First-principles data

| formula | symmetry | case | theory | remark | result |
|---|---|---|---|---|---|
| vapor-phase elimination of atomic O from SbO2 to give SbO | - | - | ωB97M-V//ωB97X-D3(BJ) | not checked against measurements | bond dissociation energy at 0 K 3.02 eV |
| vapor-phase elimination of atomic Br from PtBr(CO)2 to give Pt(CO)2 | - | - | ωB97M-V//ωB97X-D3(BJ) | not checked against measurements | bond dissociation energy at 0 K 1.61 eV |
| reactant complex of the gas-phase reaction Ru(C2H5)Cp(CO) + Si(OH)2(OSiH3)2 → RuH(OSi(OH)(OSiH3)2)(C2H5)Cp(CO) | - | singlet; second reactant: a molecular model of a geminal silanol; surface modeled: silica | PBE0-D3(BJ)//ωB97X-D3(BJ) | not checked against measurements | enthalpy at 298 K relative to the separated reactants -42.9 kJ/mol |
| the reaction Ti(HI)(NH)I3* → Ti(NH)I3* + HI* on N/Ti-terminated TiN(100) | - | - | rev-vdW-DF2 | this method missed its lab check; the barrier may be far too high, as the path may not begin at the reactant's lowest pose; only an estimate, as no saddle converged | activation barrier from the adsorbed reactant 0.84 eV |
| Ni2Si | Pnma | C_Si | RPBE + defect scattering theory | not checked against measurements | residual resistivity in the dilute limit (averaged over directions) 14.4 μΩ cm per at.% |
| the aqueous cleavage of the Si-Si bond of Si(SiH3)F2-SiH3 (a cluster model of silicon) by HF with H3O⁺ | - | 3 further explicit waters, etchant at 1 mol/L, its parts already together, an alternative to the lowest path found, direct path with no adduct | ωB97M-V/SMD//B3LYP-D4 | this method missed its lab check | Gibbs energy barrier at 25 °C (largest rise from the reactants or any minimum reached first) 115.0 kJ/mol |
| the aqueous half-reaction [MoOF3(OH)(H2O)]⁻ + e⁻ ⇌ [MoF3(OH)3]²⁻ | - | - | PBE0-D3(BJ)/SMD//B3LYP-D4 with no outer waters and a literature proton hydration energy | the same calculation in ωB97M-V/SMD missed its lab check; the method's mean absolute error on like measurements is 0.38 V; a species may have a lower form | standard reduction potential vs SHE -1.16 V |
| gaseous CuCp(N2) | - | name: (cyclopentadienyl)(dinitrogen)copper | PBE0-D3(BJ)//ωB97X-D3(BJ) | not checked against measurements | vertical ionization energy 7.73 eV |
| fcc Rh Σ5 (210)[001] symmetric tilt grain boundary with B segregant | - | interstitial, 6.19 solute atoms per nm² | PBEsol + Landauer transport | the same calculation in r2SCAN missed its lab check on pure metals' clean boundaries; the solute changed the boundary's structure; may not be converged | specific resistance added to the clean boundary's 0.062 fΩ m²; specific resistance 0.380 fΩ m²; mean electron reflection probability 47.1 %; Landauer conductance per area 1.240 ×10¹⁵ S/m² |
| the gas-phase dissociative ionization e⁻ + GaF(NH2) → GaF⁺ + NH2 + 2 e⁻ | - | - | CCSD(T)//ωB97X-D3(BJ) | not checked against measurements | thermochemical threshold energy at 0 K 11.81 eV |
| reaction Ru(CH2CHCHCH2)(PhEt)* → Ru(CH2CHCHCH2)* + PhEt* on Ru(0001) precovered with 0.6 PhEt per nm² | - | 1.59 nm² cell, PhEt: ethylbenzene | optB88-vdW//rev-vdW-DF2 | the same calculation in rev-vdW-DF2 missed its lab check on clean surfaces' barriers | activation barrier from the adsorbed reactant 0.13 eV; energy of the transition state relative to the gas-phase reactant -2.62 eV |
| (010) 180° DW in polar Pca21-phase Hf0.5Zr0.5O2 | - | with the tetragonal pattern kept and the polar layers shifted by half a cell, cations ordered in planes that alternate along c, at -2% biaxial strain across the polar axis | r2SCAN+rVV10 | not checked against measurements | calculated band gap (of a single domain, on the supercell's k-mesh) 4.52 eV; calculated band gap (with the walls, on the supercell's k-mesh) 4.46 eV; valence band edge relative to a single domain's 0.07 eV; conduction band edge relative to a single domain's 0.01 eV |